[PBE] trigonal Ga8N5P3 (P3m1), +1.5% biaxial strain in the (0001) plane: mean atomic volume = 15 Å3/atom
[PBE] hexagonal Ge3P4 (P63/m): mean atomic volume = 24 Å3/atom